| Crystal | System | Functional | Remark | Result |
|---|---|---|---|---|
| α-quartz SiO2(0001) with 9.7 F per nm² | surface Si atom (bonded to 2 F and 2 O, and to O of the adsorbate; 1.2 Å below the adsorbate-free surface's top heavy atom) beside intact adsorbed MeOH, 0.70 nm⁻² coverage | r2SCAN ΔSCF on r2SCAN+rVV10 geometries | its lab check passed, but had no case like this | EB(Si 2p3/2) (adsorbate-free surface E_vac = 0, calibrated to one experimental line) 110.16 eV; Si 2p3/2 BE shift from the substrate signal 0.47 eV; Si 2p3/2 XPS shift due to initial-state effects, measured from the substrate's own peak 0.18 eV; final-state relaxation term in BE(Si 2p3/2) − BE(substrate Si 2p3/2) 0.29 eV |
| (NH₂ + H)/Si(100)-(2×1) (one pair per dimer, all NH₂ on one side of the row) | Si atom (in SiH3; bonded to 3 H, and to N of the surface) of reacted Si2H6 (split into H5NSi (with NH2 from the slab, with no bond to the surface) and SiH3 (on Si)), 0.85 nm⁻² coverage | r2SCAN ΔSCF on r2SCAN+rVV10 geometries | its lab check passed, but had no case like this; other products may be lower | EB(Si 2p3/2) (adsorbate-free surface E_vac = 0, calibrated to one experimental line) 105.41 eV; Si 2p3/2 BE shift from the substrate signal 2.16 eV; Si 2p3/2 XPS shift due to initial-state effects, measured from the substrate's own peak -0.15 eV; final-state relaxation term in BE(Si 2p3/2) − BE(substrate Si 2p3/2) 2.31 eV |
| Si₀.₅Ge₀.₅(100) passivated with OH on the Si end and H on the Ge end of every dimer, switching sides from one dimer to the next in the row | surface Si atom (bonded to O and Si, and to 2 O of the adsorbate; 1.1 Å below the adsorbate-free surface's top heavy atom) beside reacted RuO4 (split into O2Ru (on Ge and Si), O (on Si) and O (on Ge and Si)), 0.82 nm⁻² coverage | HSE06 ΔSCF on r2SCAN+rVV10 geometries | its lab check passed, but had no case like this; one random arrangement of the alloy; other products may be lower | EB(Si 2p3/2) (adsorbate-free surface E_vac = 0, calibrated to one experimental line) 105.71 eV; Si 2p3/2 BE shift from the substrate signal 1.98 eV |
| bare β-Si3N4(0001) | surface Si atom (bonded to 3 N, and to O of the adsorbate; 0.2 Å below the adsorbate-free surface's top heavy atom) beside reacted Mo(CO)6 (split into C5MoO5 (on N and Si) and CO (on N and Si)), coverage 0.67 per nm² | r2SCAN ΔSCF on r2SCAN+rVV10 geometries | its lab check passed, but had no case like this; the surface is metastable, as it has a lower form; other products may be lower | EB(Si 2p3/2) (adsorbate-free surface E_vac = 0, calibrated to one experimental line) 108.05 eV; Si 2p3/2 BE shift from the substrate signal 1.24 eV; Si 2p3/2 XPS shift due to initial-state effects, measured from the substrate's own peak 1.20 eV; final-state relaxation term in BE(Si 2p3/2) − BE(substrate Si 2p3/2) 0.04 eV |